bare Mo(110), surface Mo atom (bonded to 10 Mo, and to C and Al of the adsorbate; 0.1 Å above the adsorbate-free surface's top heavy atom) beside reacted AlMe2Cl (split into C2H6Al (on Mo) and Cl (on Mo)), coverage 0.89 per nm² by r2SCAN ΔSCF on r2SCAN+rVV10 geometries (remark: its lab check passed, but had no case like this; other products may be lower) → core-level Mo 3d5/2 binding energy (from the Fermi level, calibrated to one measured line) 227.77 eV, core-level Mo 3d5/2 binding-energy shift (relative to the substrate's own line) -0.12 eV, initial-state part of the Mo 3d5/2 shift (relative to the substrate's own line) -0.01 eV, final-state (screening) part of the Mo 3d5/2 shift (relative to the substrate's own line) -0.11 eV